Computed values

Q: What does r2SCAN+SOC give for Pd3Au3Ag3In5Sn (R3, No. 146) (remark: doubtful: it includes the strain energy of another functional's geometry)?
A: The formation energy referenced to the P3m1 phases of PdAuAgSn2 and PdAuAgIn2 is -10.43 meV per atom.